formula  theory  remark  valence band offset ΔEv (positive if lower in the substrate) [eV]  conduction band offset ΔEc (positive if lower in the substrate) [eV]
barium selenide (100) [Fm-3m] on top of scandium vanadate (110) [I4₁/amd]  r2SCAN+rVV10 with HSE06 band edges  -  3.50  2.03
potassium hexachlorostannate (110) [Fm-3m] on top of tin dioxide (110) [P4₂/mnm]  r2SCAN+rVV10 with HSE06 band edges  -  -0.282  0.561
sodium fluoride (100) [Fm-3m] on top of strontium zinc oxide (100) [Pnma], coincidence cell 2  r2SCAN+rVV10 with HSE06 band edges  -  -3.75  1.23
barium carbonate (001) [Pnma] on top of antimony triiodide (0001) [R-3]  r2SCAN+rVV10 with HSE06 band edges  -  0.253  4.33
Ia-3 In2O3(110) on P42/nmc HfO2(100)  r2SCAN+rVV10 with HSE06 band edges  -  -0.0145  -3.72
P63/mmc MoS2(0001) on C2/c SnNb2O6(100)  r2SCAN+rVV10 with HSE06 band edges  -  -0.0555  -1.09
germanium dioxide (10-11) [P3₁21] on top of silica (10-11) [P3₂21], coincidence cell 2  r2SCAN+rVV10 with HSE06 band edges  -  -0.188  -2.62
cadmium fluoride (110) [Fm-3m] on top of aluminum nitride (11-20) [P6₃mc]  r2SCAN+rVV10 with HSE06 band edges  -  -2.22  -2.64
zirconium silicate (100) [I4₁/amd] on top of barium zincate (10-10) [P3₁21]  r2SCAN+rVV10 with HSE06 band edges  -  -1.38  1.13
silica (001) [P4₁2₁2] on top of scandium oxide (100) [Ia-3], coincidence cell 2  r2SCAN+rVV10 with HSE06 band edges  -  -0.107  1.76
bismuth selenide (0001) [R-3m] on top of cadmium sulfide (0001)A [P6₃mc]  r2SCAN+rVV10 with HSE06 band edges  -  -0.193  -2.16
P63/mmc GaS(0001) on Fm-3m ZrO2(111), fit 2  r2SCAN+rVV10 with HSE06 band edges  -  1.83  -0.887
P42/mnm TiO2(110) on P42/mnm NiF2(110), fit 2  r2SCAN+rVV10 with HSE06 band edges  -  0.624  -1.99
cadmium chloride (0001) [R-3m] on top of barium titanate (100) [Amm2]  r2SCAN+rVV10 with HSE06 band edges  -  -1.62  -0.277
beryllium selenide (110) [F-43m] on top of LuNiSb (110) [F-43m]  r2SCAN+rVV10 with HSE06 band edges  -  -1.66  1.33
silver bromide (100) [Fm-3m] on top of tricalcium tungstate (001) [P2₁/c]  r2SCAN+rVV10 with HSE06 band edges  -  1.78  -0.892
Fm-3m NaBr(100) on P-4m2 InGaAs2(001) [zincblende (100)]  r2SCAN+rVV10 with HSE06 band edges  -  -3.28  1.50
scandium nitride (100) [Fm-3m] on top of scandium oxide (100) [Ia-3]  r2SCAN+rVV10 with HSE06 band edges  -  2.03  -2.73
potassium chloride (100) [Fm-3m] on top of tin disulfide (0001) [P-3m1]  r2SCAN+rVV10 with HSE06 band edges  -  0.0874  4.40
calcium fluoride (110) [Fm-3m] on top of strontium pyrotantalate (010) [Cmcm]  r2SCAN+rVV10 with HSE06 band edges  -  -2.27  2.87
calcium sulfide (100) [Fm-3m] on top of silver bromide (100) [Fm-3m]  r2SCAN+rVV10 with HSE06 band edges  -  -0.445  1.01
lithium chloride (100) [Fm-3m] on top of lithium zinc nitride (100) [F-43m], coincidence cell 3  r2SCAN+rVV10 with HSE06 band edges  -  -4.02  1.97
samarium oxysulfide (01-11) [P-3m1] on top of yttrium scandate (001) [Pnma]  r2SCAN+rVV10 with HSE06 band edges  4f levels left out  0.559  -1.81
Fm-3m BaTe(100) on P2/c ScTaO4(010)  r2SCAN+rVV10 with HSE06 band edges  -  3.32  -0.433